Task: estimate the PET-OMat-S (machine-learned potential) result for Fe₂PI in P-6m2, No. 187.
Answer: energy of formation 0.06 eV per atom

Q: What does PBE+U give for La4CoO7 in C2/m?
A: The energy of formation is -3.41 eV per atom.

Q: What does DFT-LDA give for Ge₂Si in P-3m1, No. 164?
A: The calculated smallest direct gap is 0.533 eV.

Q: What does GFN1-xTB (tight binding) give for MoW₃S₈ in P-6m2, No. 187 (+1.2% biaxial strain parallel to (0001))?
A: The hole mass (harmonic mean over directions) is 0.662 m_e, the energy relative to the unstrained cell is 3.408 meV/atom and the mean in-plane stress, positive in tension is 2.604 GPa.